Simulation summary

Tm6In2B (Fm-3m) | PBEsol, harmonic | lowest zone-centre optic phonon wavenumber calculated with PBEsol (negative when imaginary) 36 cm^-1 | highest Γ-point phonon frequency without LO-TO splitting (PBEsol) 500 cm^-1 | lowest cell-doubling zone-boundary phonon frequency from PBEsol (imaginary frequencies given as negative) 39 cm^-1 | largest imaginary phonon frequency from PBEsol (shown as negative, 0 if none) 0 cm^-1 | upper edge of the PBEsol phonon spectrum 526 cm^-1 | average phonon frequency (PBEsol) 137 cm^-1
AgHoSe2 (I-42d) | r2SCAN meta-GGA (remark: 4f moments left out) | magnetic moment 0.0 μ_B/atom